Calculated properties

Sc6BiAs3P2 (space group C2/m)
functional: r2SCAN
mean Sc Bader volume: 11.2 Å3
mean Bi Bader volume: 35.0 Å3
mean As Bader volume: 30.4 Å3
mean P Bader volume: 29.2 Å3

Ca2Ag5Au4 (space group Fmmm, no. 69)
functional: r2SCAN
mean Ca Bader volume: 15.1 Å3
mean Ag Bader volume: 21.6 Å3
mean Au Bader volume: 24.8 Å3

Pt3CrO8 (space group P63mc)
functional: r2SCAN
mean Pt Bader volume: 12.7 Å3
mean Cr Bader volume: 7.6 Å3
mean O Bader volume: 11.6 Å3

BaCu4S3 (space group Cmcm, no. 63)
functional: r2SCAN
mean Ba Bader volume: 25.4 Å3
mean Cu Bader volume: 12.4 Å3
mean S Bader volume: 22.9 Å3

Ba2CuTaS5 (space group Cmc21)
functional: r2SCAN
mean Ba Bader volume: 25.6 Å3
mean Cu Bader volume: 13.2 Å3
mean Ta Bader volume: 12.7 Å3
mean S Bader volume: 27.8 Å3

SrCaBr4 (space group P2/m, no. 10)
functional: r²SCAN+rVV10
mean Sr Bader volume: 19.4 Å3
mean Ca Bader volume: 14.0 Å3
mean Br Bader volume: 42.1 Å3

PdPt5As (space group P4/mmm, no. 123)
functional: r2SCAN
mean Pd Bader volume: 14.0 Å3
mean Pt Bader volume: 17.0 Å3
mean As Bader volume: 12.4 Å3

Ag2Zn3 (space group C2/m, no. 12)
functional: r2SCAN
mean Ag Bader volume: 17.6 Å3
mean Zn Bader volume: 13.7 Å3

ZnIn2Te4 (space group I-42m, no. 121)
functional: r²SCAN+rVV10
mean Zn Bader volume: 17.4 Å3
mean In Bader volume: 24.4 Å3
mean Te Bader volume: 42.2 Å3

BaSr2BiN (space group P4/mmm, no. 123)
functional: r²SCAN+rVV10
mean Ba Bader volume: 27.8 Å3
mean Sr Bader volume: 21.2 Å3
mean Bi Bader volume: 58.9 Å3
mean N Bader volume: 21.0 Å3

Ta2MnRh (space group P4/mmm, no. 123)
functional: r2SCAN
mean Ta Bader volume: 15.7 Å3
mean Mn Bader volume: 14.1 Å3
mean Rh Bader volume: 17.6 Å3

Rb2PdBr2Cl2 (space group Cmmm, no. 65)
functional: r²SCAN+rVV10
mean Rb Bader volume: 27.2 Å3
mean Pd Bader volume: 23.2 Å3
mean Br Bader volume: 38.2 Å3
mean Cl Bader volume: 31.3 Å3

C8H12Cd2O11 (space group P-1, no. 2)
functional: r²SCAN+rVV10
mean Cd Bader volume: 14.5 Å3
mean H Bader volume: 3.7 Å3
mean C Bader volume: 6.0 Å3
mean O Bader volume: 15.9 Å3

BaNiIn4 (space group Cmcm, no. 63)
functional: r2SCAN
mean Ba Bader volume: 26.5 Å3
mean Ni Bader volume: 17.4 Å3
mean In Bader volume: 26.4 Å3

BaCu6Al12 (space group R-3m, no. 166)
functional: r2SCAN
mean Ba Bader volume: 28.8 Å3
mean Cu Bader volume: 27.6 Å3
mean Al Bader volume: 11.0 Å3

InTiSe2 (space group R-3m)
functional: r2SCAN
mean In Bader volume: 32.0 Å3
mean Ti Bader volume: 9.6 Å3
mean Se Bader volume: 28.3 Å3